orthorhombic Ti₂BiSb₃ (titanium bismuth antimonide) in Fmm2 was studied in r²SCAN+rVV10, where its density of states within about 0.4 eV of the Fermi level equals 0.398 states/eV per atom.